Within PBEsol, a (010) surface slab of Rh₃Mn₂Ge (around 13 Å in thickness, indices relative to the ordered structure's axes, outermost Mn exchanged for Re) (remark: doubtful) is found to have a calculated VBM–CBM gap of 0.0 eV.
tetragonal Ag₅Au (110) (P4/mmm, no. 123) (6.1 Å thick film) was studied in HSE06, where its calculated VBM–CBM gap equals 0.0 eV.
Within HSE06, orthorhombic NiCoRuFe (Fmmm, no. 69) is found to have a near-Fermi-level density of states (DOS, window half-width ≈ 0.4 eV) of 0.431 states/eV per atom, an electron spin polarization in an energy window around EF of -19.00 % and a largest on-site spin moment of 3.289 Bohr magnetons.
Within LAK, trigonal PbFe₂SrBa₂O₉ (P3̄m1, no. 164) is found to have a near-Fermi-level density of states (DOS, window half-width ≈ 0.4 eV) of 0.132 states/eV per atom, an electron spin polarization in an energy window around EF of 52.93 % and a largest on-site spin moment of 3.552 Bohr magnetons.